First-principles data

Crystal & Space group & Case & Theory & Remark & Result \\
\hline
SnSiO$_4$ & No. 65 & Bi$_{\mathrm{Si}}$ defect, 1 in 4 & PBEsol+D3(BJ) & - & calculated widest gap near the Fermi level 1.012 eV; calculated gap between filled and empty levels 0.000 eV \\
Cu$_2$HfSe$_2$Te & No. 12 & (110) surface plane, 3.8 Å film & hybrid DFT (HSE06) & - & mean distance to the nearest neighbour 2.406 Å; distance between the film's outermost nuclei 4.264 Å; shortest distance between two atoms 2.340 Å \\
YbCuPbSe3 & Cmcm & neutral Pb-on-Yb antisite, 36-atom cell & DFT (r2SCAN) & - & mean outward shift of the defect site's first shell of neighbours 0.118 Å; largest shift of a host atom 0.138 Å \\
Rh$_2$NiAl$_4$ & No. 166 & (0001) surface plane, 13.3 Å film & HSEsol & - & density of states within about 0.2 eV of the Fermi level 0.261 states/eV per atom \\
Zn$_2$Ge$_2$P$_3$Sb & No. 5 & - & DFT (LDA) & - & elastic Debye temperature 375.1 K \\
In$_3$Se$_2$S$_2$ & No. 12 & (110) surface plane, 7.4 Å film & r2SCAN+rVV10 & - & surface energy 0.7 J/m² \\
Zr8In2C3N3 & P-3m1 & neutral Zr vacancy (next to 6 N), 48-atom cell, from the pure elements & MS-PBEl & doubtful: it includes the strain energy of another functional's geometry & formation energy 3.6 eV \\
Lu$_2$TlF$_7$ & No. 65 & (100) surface plane, 6.9 Å film & hybrid DFT (HSE06) & - & ionization potential 8.8 eV \\